First-principles data

At the DFT-PBE level, Sr2MoTiO6 (space group P4/mmm) shows a DOS within ~0.2 eV of EF of 0.239 states/eV per atom.
According to DFT-PBE, Mn₂Sb₂Yb (space group P-3m1) (-3% biaxial strain in the (0001) plane, other dimensions held) (remark: doubtful: the average over energy may be far from the value at the Fermi level itself, and can even change the other way) has a DOS within ~0.2 eV of EF of 0.826 states/eV per atom.